First-principles data

BaF4Mg in Cmc21, #36 | r²SCAN | thermal pressure coefficient along the a axis at room temperature 3.9 MPa/K | thermal pressure slope ∂P_th/∂T along b at room temperature 2.7 MPa/K | temperature derivative of thermal pressure in the c direction at room temperature 3.0 MPa/K